Task: estimate the LAK on r2SCAN geometries result for SiC (polytype 3C, space group F-43m, dopant Sb, C-site dopant occupancy 6.25%, concentration 3.0×10²¹ cm⁻³) (periodically doped with neutral impurities, r2SCAN cell parameters from before doping, excluding SOC) (remark: not checked against measurements; the mass is rough, as the band is strongly mixed).
Answer: doped-to-undoped band velocity ratio at the Fermi surface, corrected for supercell band folding 1.05

Q: What does TASK on r2SCAN geometries give for In-doped 4H-SiC (P6₃mc, 1.3×10²¹ cm⁻³, 2.78% of C sites substituted) (r2SCAN cell dimensions of the dopant-free crystal, periodic neutral dopants, h site 4-fold coordinated by Si, local point group 3m, spin-orbit effects excluded) (remark: not checked against measurements; another form is close in energy, and other methods may prefer it)?
A: The band velocity relative to the undoped band's (corrected for the array's band folding, valence band, at the level that one hole per dopant would reach) is 0.91, the spectral weight retained by the unfolded valence band at the level one hole per dopant would reach is 76 %, the share of the band on In (valence band, at the level that one hole per dopant would reach) is 0.4 % and the share of the band on the replaced atom before doping (valence band, at the level that one hole per dopant would reach) is 2.1 %.

Q: What does TASK on r2SCAN geometries give for heavily As-doped Si$_3$Ge (P-4m2) with 2.08% substitution on the Si sublattice (7.5×10²⁰ cm⁻³) (ordered alloy, periodic array of neutral dopants, site beside 2 Si and 2 Ge, at the undoped r2SCAN lattice, site symmetry mm2, no spin-orbit coupling) (remark: not checked against measurements; another form is close in energy, and other methods may prefer it)?
A: The doped-to-undoped band velocity ratio at the Fermi surface, corrected for supercell band folding is 0.98, the retained spectral weight (unfolded band, Fermi surface) is 90 %, the As-derived fraction of the band at the Fermi level E$_F$ is 5.4 % and the band weight on replaced host atom (undoped, at FS) is 1.5 %.

Q: What does LAK on r2SCAN geometries give for crystalline germanium (Fd-3m) with 8.1×10²⁰ cm⁻³ of gallium impurities occupying 1.85% of the lattice sites (neutral dopants on a regular lattice, r2SCAN cell of the dopant-free crystal, SOC off, L valley used for the CBM) (remark: not checked against measurements)?
A: The doped-to-undoped band velocity ratio at the Fermi surface, corrected for supercell band folding is 1, the retained spectral weight (unfolded band, Fermi surface) is 95 %, the Ga-derived fraction of the band at the Fermi level E$_F$ is 3.8 % and the band weight on replaced host atom (undoped, at FS) is 1.9 %.

Q: What does TASK on r2SCAN geometries give for SiGe (F-43m) with Sb on 3.12% of the Ge sites (7.3×10²⁰ cm⁻³) (ordered alloy, periodic array of neutral dopants, at the undoped r2SCAN lattice, no spin-orbit coupling) (remark: not checked against measurements)?
A: The doped-to-undoped band velocity ratio at the Fermi surface, corrected for supercell band folding is 1.01, the retained spectral weight (unfolded band, Fermi surface) is 92 %, the Sb-derived fraction of the band at the Fermi level E$_F$ is 5.5 % and the band weight on replaced host atom (undoped, at FS) is 1.6 %.

Q: What does HSE06 on r2SCAN geometries give for Ge (Fd-3m) with Tl on 3.12% of the Ge sites (1.4×10²¹ cm⁻³) (periodic array of neutral dopants, at the undoped r2SCAN lattice, no spin-orbit coupling, conduction band edge taken at L) (remark: not checked against measurements)?
A: The doped-to-undoped band velocity ratio at the Fermi surface, corrected for supercell band folding is 1.02, the retained spectral weight (unfolded band, Fermi surface) is 75 %, the Tl-derived fraction of the band at the Fermi level E$_F$ is 8.1 % and the band weight on replaced host atom (undoped, at FS) is 3.1 %.

Task: estimate the TASK on r2SCAN geometries result for Bi-doped Ge (Fd-3m, 3.12 at.% substitutional Bi, 1.4×10²¹ cm⁻³) (neutral dopants on a regular lattice, r2SCAN cell of the dopant-free crystal, SOC off, L valley used for the CBM) (remark: not checked against measurements).
Answer: doped-to-undoped band velocity ratio at the Fermi surface, corrected for supercell band folding 1, retained spectral weight (unfolded band, Fermi surface) 73 %, Bi-derived fraction of the band at the Fermi level E$_F$ 10 % and band weight on replaced host atom (undoped, at FS) 3.1 %

Q: What does r2SCAN meta-GGA give for InP (space group F-43m) doped with 3.1×10²⁰ cm⁻³ Se occupying 1.56% of the P sublattice (neutral dopant repeated periodically, cell clamped at the dopant-free r2SCAN+rVV10 lattice, SO coupling ignored) (remark: not checked against measurements)?
A: The doped-to-undoped band velocity ratio at the Fermi surface, corrected for supercell band folding is 0.98, the retained spectral weight (unfolded band, Fermi surface) is 98 %, the Se-derived fraction of the band at the Fermi level E$_F$ is 2.4 % and the band weight on replaced host atom (undoped, at FS) is 0.6 %.